Computed values

Q: What does hybrid DFT (HSE06) give for a hydrogen–lanthanum defect pair (H_i–La_Hf) in monoclinic HfO2 [P2_1/c] (total magnetic moment 1 μB for q = -1 and 0 μB for q = -2, metastable configuration at q = -1) (remark: one charge is never the lowest (negative U); such energies were too low in their lab check)?
A: The E_em for electron capture at q = -1 (vertical, if radiative) is 1.14 eV and the E_opt (vertical), electron photoionization to the conduction band from charge -2 is 4.78 eV.